Crystal	Space group	Case	Functional	Remark	Result
isolated Ne⁰–As⁰ atom pair	-	spin treatment: unrestricted, state: lowest found	scalar-relativistic r2SCAN	-	number of excess majority-spin electrons at a distance of 1 Å 1; number of excess majority-spin electrons at a distance of 1.1 Å 1; number of excess majority-spin electrons at a distance of 1.2 Å 1; number of excess majority-spin electrons at a distance of 1.3 Å 1; number of excess majority-spin electrons at a distance of 1.4 Å 1; number of excess majority-spin electrons at a distance of 1.5 Å 1
gas-phase NiBr(NH2) fragmentation yielding NiBr and NH2	-	-	r2SCAN-D4//ωB97X-D3(BJ)	not checked against measurements	bond dissociation energy at 0 K 3.36 eV
monoclinic Hg2AsF6	C2/m, No. 12	r²SCAN geometry, a < c < b setting	LAK + Boltzmann transport with a constant relaxation time	the same calculation in r2SCAN missed its lab check on Hall coefficients for a constant mean free path; without dispersion, so weakly bound layers or chains may lie too far apart; so anisotropic that a polycrystal's value can lie far from the mean; numerically unsure, as it hardly conducts in one direction	directional mean of the ordinary Hall coefficient for ωcτ ≪ 1 at 295 K (RH < 0 for electrons) 12.3 ×10⁻¹⁰ m³/C
a vacancy of O at the 180° domain wall on (100) in polar orthorhombic (Pca21) HfO2	-	with the tetragonal pattern kept and the polar layers in register, charge 0, defect at (0.25, 0.25, 0.25) of the non-polar parent's cell, 4-fold O site, one defect per 51 Å² of wall	LDA on r2SCAN+rVV10 geometries	not checked against measurements	absolute difference in defect energy between the two domains 0.002 eV